[RPBE] interstitial F at the Σ11 (113)[1-10] symmetric tilt grain boundary in fluorite CoSi2, 1.07 at/nm² of solute (remark: not checked against measurements): most-stable-site segregation energy, bulk CoSi2 same-site reference, negative when bound = -2.62 eV
[r2SCAN on r2SCAN+rVV10 geometries] α-cristobalite SiO2 (101) with silanol number αOH = 4.9 nm⁻² (single silanols), C atom (bonded to 3 H and Al; one of 2 alike) of intact adsorbed AlMe2(OiPr), adsorbed at an areal density of 0.61/nm²: Bader effective charge of carbon in the ground state = -0.67 e, q_Bader(C) with the core hole (hole charge included) = -1.37 e, Bader electrons gained by the adsorbate upon core-hole creation (overestimates the charge transfer) = 0.07, difference between the highest and lowest initial-state C 1s shifts of like atoms = 0.17 eV
[rev-vdW-DF2] H-elimination step cyclo[C(CH2CH3)CH2CH2CH2CH2CH]* → cyclo[C(CH2CH3)CH2CH2CH2CHCH]* + H* on an Mo(110) slab: carbon-hydrogen distance in the activated complex (bond being broken) = 1.52 Å, imaginary frequency of the transition state (magnitude, rigid slab) = 886 cm^-1, transition-state net Bader charge of the adsorbate = -0.85 e, ZPE difference between transition state and initial state = -0.14 eV
[ωB97M-V//ωB97X-D3(BJ)] gas-phase dissociative electron attachment e⁻ + GeH2(PMe3) → GeH(PMe3)⁻ + H (remark: not checked against measurements): thermodynamic threshold energy at 0 K = 2.64 eV
[r2SCAN-D4/SMD//B3LYP-D4 with 12 explicit outer waters] the aqueous equilibrium [SiO2(OH)2]²⁻ + C3H4O4 ⇌ [Si(C3H2O4)(OH)4]²⁻, ligand, in any protonation state: malonate (remark: not checked against measurements, and ωB97M-V/SMD's mean absolute error on binding constants is 1.8 log units; a species often fell apart among outer waters): decadic logarithm of Keq at 25 °C = 2.6
[RPBE] B31 nickel monosilicide, Sb_{Si} (remark: not checked against measurements): lowest eigenvalue of the elastic dipole tensor (positive for lattice expansion) = 9.3 eV, intermediate principal elastic dipole component (sign convention: positive = expansive) = 11.9 eV, maximum eigenvalue of the elastic dipole tensor Pij (positive = expansive) = 12.1 eV
[rev-vdW-DF2] reaction Al(dmap)Cl* → AlCl* + dmap* on Al-terminated θ-CuAl2(001), dmap: 1-dimethylamino-2-propoxide (remark: DFT didn't follow the whole path): aluminum-oxygen distance in the activated complex (bond being broken) = 2.71 Å, imaginary frequency of the transition state (magnitude, rigid slab) = 81 cm^-1, transition-state net Bader charge of the adsorbate = -1.18 e, ZPE difference between transition state and initial state = -0.05 eV
[r2SCAN-D4//ωB97X-D3(BJ)] gaseous In(SiCl3)Cl2, name: dichloro(trichlorosilyl)indium (remark: not checked against measurements): IP_vert = 9.87 eV, AIE = 9.32 eV, vertical electron affinity (VEA) = 1.18 eV, EA (adiabatic) = 2.49 eV, vertical detachment energy of the anion = 3.39 eV
[r2SCAN+rVV10] Si(001)-(2×1) surface covered with adsorbed chlorine, band of the symmetric Ge-H stretch of GeH3 bonded to Ge (one mode per cell) at the reacting site after the step GeH4(g) + Cl* → GeH3* + HCl(g) (at a surface Ge atom next to Si), cell area 2.4 nm² (remark: the product may have lower forms): mean length of the bonds involved in the stretch = 1.523 Å, k∥ (Cartesian, interatomic, along the bond) = 16.3 eV/Å²
[PBEsol + SOC + Landauer transport] fcc Ir Σ5 (310)[001] symmetric tilt grain boundary with Mo segregant, substitutional at Ir site, 1.07 solute atoms/nm² (remark: the same calculation in r2SCAN missed its lab check on pure metals' clean boundaries; may not be converged): additional specific resistance due to the solute = 0.036 fΩ m², ASR (area-specific resistance) = 0.862 fΩ m², R̄ = 62.7 %, areal Landauer conductance = 0.7276 ×10¹⁵ S/m²
[PBEsol at r2SCAN's lattice] monoclinic InGaZnO4 (IGZO) (P2/m), O_{i}-Al_{Ga} complex, row-ordered Ga/Zn, charge state 0, Cs symmetry: O–O bond length at the defect = 1.444 Å, average Al–O bond length over 5 bonds to the defect Al = 1.853 Å
[ωB97M-V/SMD//B3LYP-D4] aqueous Si(OH)F2-OSiH3 + HF reaction (Si–O cleavage, SiO2 cluster model), explicit solvation by 3 further H2O, 1 mol dm⁻³ etchant, by an associative mechanism (remark: this method missed its lab check): relative electronic energy of the product complex (separated reactants set to zero) = -44.2 kJ/mol
[HSE06 ΔSCF on r2SCAN+rVV10 geometries] HfO2(001) (monoclinic, aminated, 3.8 bridging NH2 + 3.8 bridging OH per nm²), surface Hf atom (bonded to 5 O and N, and to O of the adsorbate; 1.3 Å below the adsorbate-free surface's top heavy atom) beside intact adsorbed acetic acid, adsorbed at an areal density of 0.95/nm² (remark: its lab check passed, but had no case like this; the surface is metastable, as it has a lower form; at best metastable, as a reacted form is lower; a bond of the surface opens; less sure for a transition metal in a compound): EB(Hf 4f7/2) − EB(substrate Hf 4f7/2) = -0.08 eV
[LAK on r2SCAN geometries] amorphous In-Ga-Zn-O (In:Ga:Zn = 5:1:3), In atom (bonded to 5 O; 2.73 Å from the defect) at interstitial H (charge +1; as a hydroxyl; nearest metals In at 2.6 Å, Zn at 2.6 Å, In at 2.6 Å, In at 2.6 Å and In at 2.7 Å) (remark: such values missed their lab check, which had only other elements; a learned potential made the glass): ¹¹⁵In quadrupolar coupling constant C_Q = 200 MHz
[r2SCAN] cubic BAs (F-43m), Zn on B's site, charge -1: Zn displacement from the ideal lattice site = 0.00 Å
[r2SCAN+rVV10//rev-vdW-DF2] loss of one H atom from adsorbed CH3C(CH)CH3 to the Ru(10-15) surface, leaving CH3C(C)CH3* and H* (remark: not checked against measurements): reaction energy with each species adsorbed separately = -0.67 eV